{"formula": "Nb3Ti", "sg": "Fm-3m", "xc": "r²SCAN", "magnetic moment per atom [Bohr magnetons per atom]": 0.33}
{"formula": "Be4Cu", "sg": "I4/m", "xc": "r²SCAN", "electron-phonon resistivity at 300 K [μΩ·cm]": 7.4}
{"formula": "W2Na3O7", "sg": "P21/c", "xc": "r²SCAN+rVV10, from the optical spectrum", "Drude plasma frequency [eV]": 2.94}
{"formula": "ordered Hg0.4Zn0.6Se", "sg": "Imm2", "xc": "r²SCAN+rVV10", "volume per atom [Å^3/atom]": 24.8}
{"formula": "CuNiSc2", "sg": "Fm-3m", "xc": "r²SCAN", "magnetic moment per atom [Bohr magnetons per atom]": 0.00}
{"formula": "TiSc3B8", "sg": "Fmmm", "xc": "r²SCAN", "magnetic moment per atom [Bohr magnetons per atom]": 0.00}
{"formula": "TiZrN", "sg": "Pmmn", "xc": "r²SCAN", "volume per atom [Å^3/atom]": 14.4}
{"formula": "Ni2TaTe2", "sg": "Pnma", "xc": "r²SCAN, with independent particles", "imaginary part of the film's refractive index at 365 nm": 2.42, "optical constant n of the film at a wavelength of 365 nm": 2.88}
{"formula": "lithium metaantimonate (LiSbO3)", "sg": "Pnna", "xc": "r²SCAN", "rigidity modulus [GPa]": 71, "Young's modulus [GPa]": 176}
{"formula": "Mo2TiC2", "sg": "P-3m1", "xc": "GGA-PBEsol", "bulk elastic modulus [GPa]": 288}
{"formula": "(010) ordered Ge0.25Si0.75 surface", "sg": "Pna21", "xc": "r²SCAN", "γ_surf [J/m²]": 1.34}
{"formula": "Ga4CuMg2", "sg": "P4/mmm", "xc": "r²SCAN", "middle principal plasma frequency normalised by the highest": 1, "fraction of incident solar radiation absorbed by a flat surface [%]": 19, "light transmittance τv of a layer of thickness 10 nm under daylight illumination [%]": 18, "plasmonic quality factor −ε1/ε2 at 300 nm": 1.45, "reflectance at 300 nm [%]": 70, "polarised reflectance contrast ΔR at 300 nm [points]": 9}
{"formula": "WMo2B3", "sg": "Cmcm", "xc": "r²SCAN+D4", "bulk elastic modulus [GPa]": 343}
{"formula": "rock-salt AgF", "sg": "Fm-3m", "xc": "HSEsol", "E_form [eV/atom]": -0.99, "experiment": "formation enthalpy -48.5 kcal/mol (NaCl type, 298 K)"}
{"formula": "VLiF6", "sg": "R-3", "case": "temperature: 600", "xc": "Boltzmann equation in r²SCAN", "r2SCAN BTE mode-averaged phonon linewidth normalized by frequency at 600 K [%]": 27.50}
{"formula": "Pa2SrB2O8", "sg": "R-3m", "xc": "PBEsol+U, on the structure from r²SCAN+rVV10", "electronic dielectric constant": 5.46}